| crystal | system | functional | remark | isotropic ¹⁴N hfcc [MHz] | nitrogen-14 anisotropic hyperfine parameter (A∥ − a)/2 [MHz] |
|---|---|---|---|---|---|
| β-trisilicon tetranitride | Zn<sub>Si</sub>, charge 0, spin 1, about Cs symmetry, nucleus: N with 2 Si at 1.66 to 1.67 Å and 1 Zn at 1.89 Å, 3.17 Å from the atom with the most spin, mean of 2 alike | r2SCAN on HSE06 geometries | in a test radical the isotropic part was over 25% off the all-electron value | 2.55 | 1.44 |